DFT results

When the reaction O-H* + MoCl5 → O-MoCl4* + HCl on α-cristobalite SiO2(101) surface with a single-silanol density of 4.9 nm⁻² (lateral cell area 1.63 nm², under 10 Pa of gas) is calculated with transition-state theory on rev-vdW-DF2//r2SCAN+rVV10 (remark: this method missed its lab check on sticking probabilities; a higher saddle may lie on the way; includes a surface proton's move), the common logarithm of the net per-site reaction rate in s⁻¹ at 150 °C, competition from other reactions ignored is 4.2, the common logarithm of the net per-site reaction rate in s⁻¹ at 250 °C, competition from other reactions ignored is 4.1, the common logarithm of the net per-site reaction rate in s⁻¹ at 350 °C, competition from other reactions ignored is 4.0 and the common logarithm of the net per-site reaction rate in s⁻¹ at 450 °C, competition from other reactions ignored is 3.7.